DFT results

With r2SCAN meta-GGA, we obtain for stage-1 LiC6 (10-10) (slab thickness = 14.9 Å) a surface energy of 4.01 J/m².
Calculations on ThNa2F6 (10-10) in P-62m (slab thickness = 10.4 Å) with PET-MAD-S 1.6 (machine-learned potential) yield a surface energy of 0.36 J/m².
Calculations on TaAgS3 (110) in Cmcm (slab thickness = 9.9 Å) with PET-OMat-S (machine-learned potential) yield a surface energy of 0.71 J/m².
Calculations on α-tantalum (001) (slab thickness = 16.6 Å) with PET-OMat-S (machine-learned potential) yield a surface energy of 2.50 J/m². Experiment gives Ta (bcc, Im-3m) a mean surface energy of 2.9 J/m² (best value, extrapolated to 0 K).
Calculations on the (100) surface of matlockite-type BaFCl in P4/nmm (6.6 Å film) with DFT (PBE) yield a surface energy of 0.42 J/m².
With DFT (PBEsol), we obtain for TaZr2C2N (001) in I4/mmm (slab thickness = 20.5 Å) a surface energy of 1.84 J/m².
With DFT (PBE), we obtain for B3N2P (11-20) in P3m1 (slab thickness = 8.3 Å) (remark: doubtful: it includes the strain energy of another functional's geometry) a surface energy of 0.33 J/m².
Calculations on ReWB (110) in Fmmm (slab thickness = 6.1 Å) with DFT (PBE) yield a surface energy of 3.21 J/m².
With DFT (PBE), we obtain for W2GeSi3 (010) in Amm2 (slab thickness = 6.9 Å) a surface energy of 2.05 J/m².
With PET-OMAD-S (machine-learned potential), we obtain for the (100) surface of Ag2InN2I in I-4m2 (6.4 Å film) a surface energy of 0.61 J/m².
With MACE-MPA-0 (machine-learned potential), we obtain for B3 zinc oxide (110) (slab thickness = 6.4 Å) a surface energy of 0.93 J/m².
With SevenNet-l3i5+D3(BJ) (machine-learned potential), we obtain for the (010) face of HZO (HfZrO4) in P2_1/m (slab thickness = 5.4 Å) a surface energy of 1.78 J/m².